Simulation summary

At the HSE level, the Al_Hf-Sn_Hf complex in m-hafnium oxide shows a binding energy (positive if they attract) (Fermi level at mid-gap) of 0.09 eV, a binding energy (positive if they attract) (Fermi level at the conduction band's bottom) of 0.23 eV and a binding energy (positive if they attract) (between neutral defects) of 0.07 eV.
At the HSE level, C on Si's site next to interstitial O in α-quartz SiO2 (P3221) shows a binding energy (positive if they attract) (C_Si(0) + O_i(+1) → C_Si–O_i(+1)) of 1.77 eV and a binding energy (positive if they attract) (C_Si(0) + O_i(0) → C_Si–O_i(0)) of 1.16 eV.
According to HSE, the N_O-H_i complex in monoclinic zirconia (remark: N_O–H_i(+5) may not be converged) has a binding energy (positive if they attract) (N_O(+4) + H_i(+1) → N_O–H_i(+5)) of -0.50 eV.
At the HSE level, the Si_Al-Va_O complex in rhombohedral perovskite lanthanum aluminate shows a binding energy (positive if they attract) (between neutral defects) of 0.16 eV.